## InGaZnO4 in the amorphous phase, hydroxyl's O at interstitial H (charge -1; with two electrons trapped on metals)
r2SCAN meta-GGA results
remark: such values missed their lab check; a learned potential made the glass; some sites may ionize in a larger cell; some sites aren't minima in HSE06; most sites include a lasting rearrangement of the glass; most sites are probably less stable than at charge +1
¹⁷O NMR quadrupolar coupling magnitude abs(C_Q), averaged over the 14 sites with 1 O–In and 2 O–Zn bonds each: 5.59 MHz